Compound	Space group	Method	Remark	Result
Sr2Ni4Ga3Si	P-4m2	r²SCAN	-	compression modulus 86 GPa
Pt2Al	Pnma	r²SCAN	-	reflectivity for light of wavelength 450 nm 53 %; reflectivity for light of wavelength 550 nm 57 %; reflectivity for light of wavelength 633 nm 60 %; reflectivity for light of wavelength 650 nm 60 %
LiVF$_{3}$	No. 161	r2SCAN+U	-	occupation n_3d per V atom 3.4; vanadium 3d band centre (filled states only, valence band top at zero) -1.01 eV; occupation n_2p per F atom 5.7; fluorine 2p band centre (filled states only, valence band top at zero) -6.64 eV
LiSc$_{3}$Ru$_{2}$	No. 123	r²SCAN	-	wavelength at the reflectance minimum 420 nm; dip reflectance 38 %
Na$_{3}$Mg$_{2}$TcO$_{6}$	No. 12	r²SCAN	-	average spin moment m$_{s}$ per Tc site including the moments it induces 2 Bohr magnetons
Zr$_{3}$Pd$_{12}$Ag	No. 123	r²SCAN	-	ρλ product along the least favorable axis 42.8 ×10⁻¹⁶ Ω m²
HfNbCu$_{2}$Sn$_{4}$	No. 99	r²SCAN	-	ρλ product along the least favorable axis 70.2 ×10⁻¹⁶ Ω m²
Ta$_{4}$GeC$_{2}$	No. 63	r²SCAN	-	optical dielectric constant (real part, 633 nm) 2.0; Im(ε) at 633 nm 26
NiZr2S4	C2/m	r²SCAN	-	first-neighbor distance r(Ni–S) 2.38 Å; first-neighbor distance r(Zr–S) 2.55 Å
CrVO$_{3}$	No. 1	r2SCAN+U	-	hole mass 16° off the a-axis 4.5 m0; hole effective mass at 17° from [1−10] 9.6 m0; hole mass 12° off the ab-plane normal 28 m0
Hf2TiC3	P-3m1	r²SCAN	metallic, and in good metals electrons carry most of the heat	Wiedemann–Franz electronic thermal conductivity at 300 K 52 W/(m·K); B/G 1.31; longitudinal speed of sound 6.93 km/s; sound velocity v$_{T}$ (shear mode) 4.27 km/s; average sound velocity 4.71 km/s; Debye temperature T$_{D}$ 617 K; minimal lattice thermal conductivity (k$_{min}$) 1.7 W/(m·K)
BaSrZnN$_{2}$	No. 107	r2SCAN with spin–orbit coupling	-	valence-band spin-splitting energy 0.00 meV; spin-splitting energy ΔE (CB) 0.00 meV